{"formula": "AgAlTe₂ (silver aluminum ditelluride)", "sg": "P3m1", "xc": "SevenNet-0 (machine-learned potential)", "bulk modulus B [GPa]": 39}